Calculated properties

At the HSE06 level, Cs2AlH5 in P4/mmm shows a volume of 20 Å³ per atom.

According to PET-OMAD-S (machine-learned potential), Ta3Nb3Pt2 in R32 has an energy of formation of -0.4 eV per atom.

At the r2SCAN level, MnFe2Ni in P4mm shows a theoretical band gap of 0.0 eV.

According to HSE06, the point defect Al(Hg) in mercury polonide (HgPo) in P3121 (1 of 12 replaced) (remark: doubtful) has a substitution energy of 0.3 eV.

According to MACE-MPA-0 (machine-learned potential), Ti2Ru6C in Fm-3m has a bulk modulus of 259 GPa.

At the PBEsol level, HfRuFeGa in F-43m shows an elastic constant C12 of 154.5 GPa, an elastic constant C44 of 96.54 GPa, a largest spin moment on one atom of 0.805 μB, a Poisson's ratio (Hill average) of 0.315, a longitudinal speed of sound in a polycrystal of 5.152 km/s and a transverse speed of sound in a polycrystal of 2.679 km/s.

At the r²SCAN+D3(BJ)-ATM level, a sheet of Mo2SSe2Te (remark: doubtful) shows an ionization potential of 5.1 eV.

According to r²SCAN+SOC, the neutral point defect Zn(In) in Au2Zn2In in I4/mmm (relative to the pure elements, supercell of 25 atoms) (remark: doubtful: it includes the strain energy of another functional's geometry) has a defect formation energy of 0.5 eV.

At the PBEsol level, the point defect Ag(Si) in beta-magnesium orthosilicate (1 of 8 replaced) shows a substitution energy of 11.6 eV.

According to r2SCAN, Zr3S in I-4 has a density of states within about 0.4 eV of the Fermi level of 0.735 states/eV per atom.

At the PBEsol level, the point defect Sc(Ca) (12-fold site) in Ca3Pd9B2Ge in P-3 (1 of 9 replaced) shows a substitution energy of -0.8 eV.

According to HSE06, W3Pt in Pm-3n has a density of states within about 0.4 eV of the Fermi level of 0.692 states/eV per atom.

According to HSE06, the Co3Ni2Ag (11-20) surface in P-6m2 (3.8 Å thick layer) (remark: doubtful: the cells may be in different spin or electronic states, so their differences needn't come from the stated change) has a net moment of 1.3 μB per atom.

At the HSE06+D3 level, the point defect Nb(Si) (site 2 of 2) in silicon diselenide (SiSe2) in P21/c (1 of 8 replaced) shows a theoretical widest gap near the Fermi level of 1.571 eV, a theoretical gap between filled and empty levels of 1.571 eV, a net spin moment of the cell of 1 μB and a largest spin moment on one atom of 0.770 μB. Measurements on undoped SiSe2 (phase not stated) find a band gap of 2.4 eV.

At the r²SCAN+D3(BJ)-ATM level, TiV5 in C2/m shows a density of states within about 0.4 eV of the Fermi level of 1.570 states/eV per atom.

According to HSE06, the (100) surface of Cu2SiSSe2 in Cmc21 (5.7 Å film) has a surface energy of 0.1 J/m².

According to optPBE-vdW, the MgIr2 (10-10) surface in P63/mmc (8.9 Å thick layer) has a density of states within about 0.2 eV of the Fermi level of 0.769 states/eV per atom.

According to HSE06+D3(BJ), VMo2TaS8 in P3m1 has a largest spin moment on one atom of 1.109 μB.

According to PBEsol, a neutral Zn vacancy (next to 2 Rh and 8 Zn) in LaRhZn11 in P-1 (26-atom cell, from the pure elements) has a defect formation energy of 1.4 eV.

At the HSE06 level, BaCa4Te2Se3 in Cm shows a mean distance from Te to its 6 nearest neighbours of 3.219 Å and a mean distance from Se to its 6 nearest neighbours of 3.087 Å.

According to HSE06, the PdAuIn2 (110) surface in Fm-3m (4.7 Å thick layer) has a theoretical band gap of 0.0 eV.

According to PBEsol, the LaPtRhGe2 (100) surface in P4/nmm (4.3 Å thick layer) has a surface energy of 1.4 J/m².

At the HSE06 level, Sr3Sn2GeF18 in Immm shows an energy of formation of -3.2 eV per atom.

According to LDA (VWN), Bi substituting for Se in a sheet of Th2S2SeH2 (1 in 4) has a net spin moment of the cell of 1 μB and a largest spin moment on one atom of 0.246 μB.